ScGeTe, (100) film, about 10 Å thick (on the ordered crystal's own axes) by DFT (PBEsol) -> a 3.833 Å, unit-cell edge length b 8.683 Å, mean nearest-neighbour (NN) spacing 2.781 Å, z_max − z_min of the atomic positions 8.203 Å
WZn2MgN4 (I-42m, no. 121), Au_Mg, 1 in 5 by PBEsol+SOC -> cell spin magnetic moment 0.972 Bohr magnetons, largest atomic spin magnetic moment 0.301 Bohr magnetons, maximum absolute local orbital moment 0.229 Bohr magnetons
InSc2Se (R-3m, no. 166) by hybrid DFT (HSE06) -> D(E) averaged from about 0.2 eV below to about 0.2 eV above E_F 0.444 states/eV per atom, mean Fermi speed 5.034 10⁵ m/s
LaAu3In4 (P4/mmm), Cd substituting for Au (5-fold site), 1 in 12 by DFT (PBEsol) -> substitution energy 0.69 eV